Zr6PdSe2 (zirconium palladium selenide) [P-62m]
functional: GGA-PBEsol
bulk modulus: 132 GPa

Rb4ZrTiAs4 (rubidium zirconium titanium arsenide) [I222], on the lattice of Rb4ZrTiSb4
functional: GGA-PBEsol
bulk modulus: 5 GPa

Cd2HgZnS4 (cadmium mercury zinc sulfide) [Cm]
functional: SevenNet-0 (machine-learned potential)
bulk modulus: 54 GPa

Pd4Co4Si3Ge [I4mm]
functional: GGA-PBEsol
bulk modulus: 208 GPa